Calculated properties

ωB97M-V//r2SCAN+rVV10 gives the ligand transfer F* + Al(C2H5)3 → C2H5* + AlF(C2H5)2, which hands C2H5 to a top Al atom (originally bonded to 6 F) on α-AlF3(01-12) at its sixfold-coordinated site (1.92 nm² surface cell) (remark: not checked against measurements; the product has a lower form) a ΔE (most strongly bound state found → separated products) of 3.08 eV.